Simulation summary

beta-Ga2O3 (C2/m), nitrogen substitutional on oxygen complexed with a titanium substitutional on gallium, ground-state configuration in each charge state; DD-r²SCAN (remark: the pair may not be bound; the supercell may bias an open shell's anisotropy; not checked against measurements); linear strain dependence of the formation energy under in-plane biaxial tension on (001), defect charge +1, Fermi level pinned at the valence band edge: -85 meV/%; strain derivative of the defect formation energy under uniaxial tension along [100], charge state +1, Fermi level at the VBM: -30 meV/%
sinoite (N2OSi2), silicon vacancy complexed with interstitial hydrogen, ground-state configuration in each charge state; DD-r²SCAN (remark: the supercell may bias an open shell's anisotropy; not checked against measurements); linear strain dependence of the formation energy under in-plane biaxial tension on (001), defect charge -2, Fermi level pinned at the valence band edge: -101 meV/%; strain derivative of the defect formation energy under uniaxial tension along [100], charge state -2, Fermi level at the VBM: -81 meV/%